We ran r2SCAN+rVV10 on polar orthorhombic ZrO2 (space group 29) with cation-site Sc at 6.25% and compensating O vacancies on 1.56% of the O sublattice (on a (001) polar-phase template at +1% epitaxial strain, in its own energetically favored orientation, one Zr30Sc2O63 quasirandom configuration) and found that its average Bader charge of Sc is 2.12 e, its average Bader charge of Zr is 2.69 e and its average Bader charge of O is -1.35 e.